Simulation summary

Crystal; Method; Remark; Bond dissociation enthalpy (BDE) at 298 K [kJ/mol]
gas-phase reaction MoCpH(CO)3 → MoCpH(CO)2 + CO; CCSD(T)//PBE0-D3(BJ); a ground state's spin is unsure; 208.8
gas-phase reaction In(NEtMe)3 → In(NEtMe)2 + NEtMe; CCSD(T)//PBE0-D3(BJ); not checked against measurements; 235.9